Compound & Space group & Case & Functional & Result & measured \\
\hline
Au5CuSn6 & P-3m1 & (10-10) surface, 3.7 Å film & GGA-PBEsol & electronic DOS in a window of about ±0.2 eV centered on the Fermi energy 0.598 states/eV per atom & - \\
LiAl$_{3}$ & - & (100) thin film, ~10 Å thick, outermost Al replaced by Pb & PW91 & electronic DOS in a window of about ±0.2 eV centered on the Fermi energy 0.393 states/eV per atom & - \\
MoReS$_{2}$Se$_{2}$ & Cm & free-standing 2D crystal, 1-layer slab & DFT-LDA & electronic DOS in a window of about ±0.2 eV centered on the Fermi energy 0.466 states/eV per atom & - \\
GaVC2 & P3m1 & - & GGA-PBEsol & electronic DOS in a window of about ±0.2 eV centered on the Fermi energy 0.284 states/eV per atom; shear modulus (VRH average) 34.06 GPa; Hill-averaged Young's modulus 94.30 GPa; elastic stiffness coefficient c$_{11}$ 285.6 GPa; elastic stiffness coefficient c$_{12}$ 214.5 GPa; elastic stiffness coefficient c$_{13}$ 91.13 GPa & - \\
(010) TiIrSi$_{2}$ surface & Pmc2$_{1}$ & 9.3 Å slab & GGA-PBEsol & electronic DOS in a window of about ±0.2 eV centered on the Fermi energy 0.702 states/eV per atom & - \\
(010) Ti$_{4}$CN$_{3}$ surface & C2/m & 4.5 Å slab & r2SCAN meta-GGA & electronic DOS in a window of about ±0.2 eV centered on the Fermi energy 0.386 states/eV per atom & - \\
(010) IrPtGeSi surface & Pmc2$_{1}$ & 18.2 Å slab & optB86b-vdW & electronic DOS in a window of about ±0.2 eV centered on the Fermi energy 0.189 states/eV per atom & - \\
hcp Tc & P63/mmc & - & r2SCAN+rVV10 & electronic DOS in a window of about ±0.2 eV centered on the Fermi energy 0.963 states/eV per atom; mean Fermi speed 5.524 10⁵ m/s & - \\
WTiO$_{4}$ & Cmmm & - & r2SCAN meta-GGA & electronic DOS in a window of about ±0.2 eV centered on the Fermi energy 0.590 states/eV per atom & - \\
(10$\bar{1}$0) ordered Sr$_{0.5}$Ca$_{0.5}$Mg$_{2}$ surface & P6$_{3}$mc & 11.0 Å slab & r2SCAN meta-GGA & electronic DOS in a window of about ±0.2 eV centered on the Fermi energy 0.807 states/eV per atom & - \\
MnGaGe & P4/nmm & - & r2SCAN meta-GGA & electronic DOS in a window of about ±0.2 eV centered on the Fermi energy 0.502 states/eV per atom; DOS spin polarization near E$_{F}$ -7.28 %; highest spin magnetic moment among all atomic sites 3.032 μB & ordered moment 1.66 μB (Cu2Sb type, for Mn, M(I) site) \\
(010) PtPdSi surface & C2/m & 7.9 Å slab & GGA-PBEsol & electronic DOS in a window of about ±0.2 eV centered on the Fermi energy 0.542 states/eV per atom & - \\